Simulation summary

crystal & symmetry & system & method & remark & result \\
\hline
Al₃Hf₂Ir & No. 166 & - & DFT (PBEsol) & - & density of states N(E) averaged over approximately E_F ± 0.4 eV 0.663 states/eV per atom \\
yttrium platinum borocarbide (YPt₂B₂C) & No. 139 & - & DFT-LDA & - & density of states N(E) averaged over approximately E_F ± 0.4 eV 0.319 states/eV per atom \\
RuIr2Si2 & P-3m1 & - & BEEF-vdW & - & density of states N(E) averaged over approximately E_F ± 0.4 eV 0.572 states/eV per atom \\
CHf₂N₃Nb₂ & No. 123 & neutral V_Nb center, cell size N_atoms = 32 & r²SCAN+rVV10+SOC & - & density of states N(E) averaged over approximately E_F ± 0.4 eV 0.324 states/eV per atom \\
Ir₄MnSi₃Y₂ & No. 115 & neutral V_Ir center (site 1 of 3), cell size N_atoms = 30 & HSE06 hybrid DFT & not the ground state & density of states N(E) averaged over approximately E_F ± 0.4 eV 0.423 states/eV per atom; spin polarization near E_F 0.31 %; M_tot per cell 11.51 μB; maximum site-projected spin moment 4.073 μB \\
C₇GeSi₇Sn & No. 8 & - & r2SCAN meta-GGA & - & density of states N(E) averaged over approximately E_F ± 0.4 eV 0.073 states/eV per atom \\
Ag9Zn2Ga & P4/mmm & Cd substituting for Zn, 1 in 4 & HISS & - & density of states N(E) averaged over approximately E_F ± 0.4 eV 0.240 states/eV per atom \\
C₅NbSi₄ & No. 119 & - & HSE06 hybrid DFT & - & density of states N(E) averaged over approximately E_F ± 0.4 eV 0.226 states/eV per atom \\